Crystal & Space group & Case & Theory & Remark & Result \\
\hline
Hf2PtSi2 & P4/mbm & neutral Pt vacancy, 40-atom cell & MS-B86bl & - & density of states within about 0.4 eV of the Fermi level 0.375 states/eV per atom \\
Tl$_{3}$FeCl$_{5}$ & Fmmm & neutral V$_{\mathrm{Tl}}$ defect (9-fold site), 36-atom host supercell, chemical potentials taken from the elemental phases & MS1 & doubtful: it includes the strain energy of another functional's geometry & formation energy 1.05 eV \\
Ge$_{5}$Si & P2/m & neutral Si$_{\mathrm{i}}$ defect, cell size N$_{atoms}$ = 72 & GFN1-xTB (tight binding) & - & computed gap between filled and empty levels 0.000 eV \\
Co$_{3}$Pd$_{2}$CuSe$_{8}$ & R3m & Pt$_{\mathrm{Pd}}$ defect (4-fold site), sublattice concentration 1/4 & SOGGA & - & density of states within about 0.4 eV of the Fermi level 0.506 states/eV per atom \\